Compound; Symmetry; Case; Method; Result
TiIrO4; P-42_1m, No. 113; -; GGA-PBEsol; calculated band gap 0.00 eV
Cu5Zn4Ga; P4/mmm, No. 123; at the lattice parameters of Cu5Zn4Sn; HSE; density of states within about 0.2 eV of the Fermi level 0.212 states/eV per atom